Simulation summary

Compound & Space group & Method & B_0 [GPa] \\
\hline
Ga2PdHo & No. 63 & r²SCAN & 110 \\
ErSiBO5 & No. 14 & r²SCAN & 164 \\
Sn3Ca2GeP4 & No. 166 & r²SCAN & 50 \\
HfY4N5 & No. 164 & r²SCAN & 188 \\
Cd3ZnO4 & R32 & r2SCAN+rVV10 & 94 \\
Be3B13N15 & No. 160 & r²SCAN & 326 \\
Ga7Se10 & No. 155 & r2SCAN+rVV10 & 29 \\
Zn16(O2)2(OH)15F13 & P1 & r²SCAN & 108 \\
Ca3MgTe4 & Cmmm & r²SCAN & 42 \\
AlIr3FeLi & No. 38 & r²SCAN & 215 \\
CdHfO3 & R-3 & r²SCAN & 156 \\
Ga2Hf2N & No. 194 & r²SCAN & 135 \\
Ti2Zr3Si3 & No. 193 & r²SCAN & 139 \\
Ta2HfSc6LiC6Cl6 & No. 12 & r²SCAN & 79 \\
W2Co2Rb4N7 & No. 2 & r²SCAN & 41 \\
Ti2Fe2Ru2AlSiH & Pmmm & r²SCAN & 203 \\
lambda-PrBO3 & - & r²SCAN & 120 \\
W4O11Te2 & No. 139 & r²SCAN & 117 \\
Sn3Sr5 & No. 140 & r²SCAN & 29 \\
Al2Ti8SbN4 & No. 25 & r²SCAN & 147 \\
Hf3GeSi5 & No. 63 & PBEsol & 136 \\
Pt2SrSi2 & No. 129 & r²SCAN & 126 \\
AsTe2 & No. 12 & r2SCAN+rVV10 & 26 \\
MgCuAgSiTe4 & No. 82 & r2SCAN+rVV10 & 50 \\
AgCu3Sc4 & No. 229 & r²SCAN & 94 \\
Mn2SrBaO5 & No. 55 & r2SCAN+U & 120 \\
KTlZnB2O5 & P-1 & r²SCAN & 28 \\
Nb14InLi13O28 & No. 147 & r²SCAN & 158 \\
Mn3Re2O10 & R-3m & r2SCAN+rVV10 & 20 \\
IrGe4 & No. 152 & r²SCAN & 123 \\
Bi2Li3NaCs2 & No. 160 & r2SCAN+rVV10 & 10 \\
BiK2TeS & No. 2 & r2SCAN+rVV10 & 14 \\